{"compound": "ordered PbSe0.5Te0.5", "space_group": "P4/mmm", "method": "AM05", "remark": "doubtful: it includes the strain energy of another functional's geometry", "configurational energy (Imma ordering taken as zero) [meV atom⁻¹]": 13.23}